Computed values

With DFT-r2SCAN, we obtain for a Ga atom (with a share of the trapped electrons; neighbours O at 1.93, 2.02 and 2.05 Å; nearest metal Zn at 2.47 Å; 1.67 Å from the defect) at an O vacancy holding one H (charge -1; as H on metal; the missing O was bonded to 2 Ga and 1 Zn; nearest metals Zn at 1.5 Å, Ga at 1.7 Å, Ga at 2.1 Å, In at 3.3 Å and In at 3.8 Å) in underdense amorphous InGaZnO4 of density 5.24 g/cm³ (remark: not checked against measurements; a learned potential made the glass; metals trap two of the electrons, and in HSE06 such forms are almost never as stable as charge +1; without the cell's charged background, about 0.2 eV higher per unit of positive charge; with the core hole its sign may differ) a Ga 1s binding energy shift without final-state effects, relative to the Ga average in the defect-free film of 0.00 eV and an initial-state gallium 1s core-electron binding energy minus that of the same atom without the defect of -0.46 eV.